DFT results

HSE06 gives cubic Cu4HfZn in No. 216 a calculated energy band gap of 0.00 eV.
PBEsol+U predicts that BaZnOSe in P63mc (on the lattice of BaZnOS) has a calculated energy band gap of 2.36 eV.
HSE06 gives orthorhombic AsGaO4 in No. 65 a calculated energy band gap of 2.82 eV.
HSE06 gives tetragonal Ge2SiSn in No. 115 (-1.5% biaxial strain in the (001) plane) a calculated energy band gap of 0.64 eV.